Calculated properties

When InAlAs2 (Pca21) is calculated with r²SCAN, the net magnetic moment is 0.00 μB/atom.
When trigonal Ga7Hf2N10Na (P3m1, No. 156) is calculated with r²SCAN, the net magnetic moment is 0.00 μB/atom.
We ran r²SCAN on monoclinic Cu3GaGeMgO6 (C2, No. 5) and found that its net magnetic moment is 0.00 μB/atom.
When orthorhombic Si40V17 (C222, No. 21) is calculated with r²SCAN (remark: the magnetic order is undecided), the net magnetic moment is 0.03 μB/atom.
When Li2Mg10N3F13 (I4/mmm) is calculated with r²SCAN+rVV10, the net magnetic moment is 0.00 μB/atom.
We ran r²SCAN on cubic BaMgO6PbTe (F-43m, No. 216) and found that its net magnetic moment is 0.00 μB/atom.
When tetragonal Ni2PbV (I4/mmm, No. 139) is calculated with r²SCAN, the net magnetic moment is 0.00 μB/atom.
We ran r²SCAN on orthorhombic Co3NbSi3Ta2 (Amm2, No. 38) and found that its net magnetic moment is 0.00 μB/atom.